We ran r2SCAN on a (100)-oriented surface of IrNi in I4₁/amd, tetragonal (thickness t = 5.4 Å) and found that its work function is 5.37 eV. We ran HSE06 on a (010)-oriented surface of Ir₂Rh₃ in P2₁/m, monoclinic (thickness t = 5.7 Å) (remark: doubtful: it includes the strain energy of another functional's geometry) and found that its surface energy per unit area is 2.95 J/m^2. When a (110)-oriented surface of RuPtZnAl in F4̄3m, cubic (thickness t = 8.5 Å) is calculated with r2SCAN, the surface energy per unit area is 2.10 J/m^2. We ran HSE06 on a neutral Sn vacancy (V_Sn) in Au₂SnSb₂ in R3̄m, rhombohedral (35-atom supercell) and found that its density of states within about 0.4 eV of the Fermi energy is 0.401 states/eV per atom. We ran PBEsol on Ni-site Co (Co_Ni) in Ba₆NiCu in P3̄1c, trigonal (substituted fraction x = 1/4) and found that its density of states within about 0.4 eV of the Fermi energy is 0.957 states/eV per atom. When a (100)-oriented surface of KTlSe₂ in I4/mcm, tetragonal (thickness t = 12.0 Å) is calculated with HSE06, the average distance from each atom to its closest neighbor is 2.867 angstrom, the film thickness (nucleus to nucleus) is 11.06 angstrom and the separation of the closest pair of atoms is 2.662 angstrom. We ran HSE06@PBE on a (110)-oriented surface of Cs₂Te₃ in Cmc2₁, orthorhombic (thickness t = 6.9 Å) and found that its calculated smallest valence-to-conduction band gap at the same k-point is 1.865 eV. When a neutral Pd vacancy (V_Pd) (site 3 of 3) in Fe₄PtPd₃ in Pmma, orthorhombic (32-atom supercell) is calculated with PBEsol, the density of states within about 0.4 eV of the Fermi energy is 0.832 states/eV per atom, the spin polarization near the Fermi level is -56.40 %, the total spin magnetic moment of the cell is 51.38 Bohr magnetons and the largest atomic spin magnetic moment is 2.965 Bohr magnetons.